Calculations on polar orthorhombic (Pca21) Hf0.5Zr0.5O2 with Ge on 6.25% of the cation sites ((111) film at -2% biaxial strain, one quasi-random Hf15Zr15Ge2O64 cell, single domain, axis 1 the long one and 3 along the polarization as counted from fluorite) with LDA (remark: not checked against measurements) yield an effective piezoelectric coefficient d33,f of a clamped film along the film normal of -5.18 pm/V.